Simulation summary

Formula	Symmetry	Case	Method	Remark	Result
hafnium nitride (HfN)	Fm-3m, #225	free-standing 1.75 nm thick (110) film, 11-monolayer film, J ∥ [1-10], 300 K	RPBE on rescaled r2SCAN geometries	not checked against measurements	width-normalised ballistic conductance for a chemical potential shift of -0.2 eV 19.0 G₀/nm; width-normalised ballistic conductance for a chemical potential shift of -0.1 eV 18.7 G₀/nm; width-normalised ballistic conductance for a chemical potential shift of +0.1 eV 20.2 G₀/nm; width-normalised ballistic conductance for a chemical potential shift of +0.2 eV 19.7 G₀/nm
titanium silicide (TiSi2)	Fddd, #70	free-standing 1.24 nm thick (010) film, j ∥ [100], 300 K, a < b < c setting, 18 layers of atoms, top and bottom cleaved 0.72 Å beyond the next Ti layer to expose Si, top covered with an ordered array of 4.9 H adatoms per nm²	RPBE on rescaled r2SCAN geometries	not checked against measurements	ballistic-limit G/W 8.14 G₀/nm; Sharvin conductance per unit cross section GSh/A 0.505 ×10¹⁵ S/m²; area-normalized ballistic conductance relative to bulk 0.764; electrical conductivity normalized to the bulk value for the same constant relaxation time 0.498; ballistic conductance ratio G/G_clean (same crystallographic direction) 0.882